Simulation summary

When Ru in fcc Ir (at the Σ3 (111)[1-10] coherent twin STGB) (1.3 solute atoms per nm²) is calculated with RPBE (remark: the same calculation in r2SCAN missed its lab check; the solute's site lies off the boundary plane), the ΔE_seg of the lowest-energy segregation site vs. the most stable bulk Ir site (negative = favourable) is -0.03 eV.
We ran RPBE on Ti diffusion along the coincidence interface of Ir(111) with Ti-terminated TiN(111) (matched at 16:13 surface cells, rotated by 13.9°, TiN strained by 0.8% and 0.8%) (remark: the same calculation in r2SCAN missed its lab check; an idealized interface; metastable, as the host can rebuild around the defect) and found that its segregation energy from the energetically most favorable site in bulk iridium (negative if exothermic) is 0.15 eV.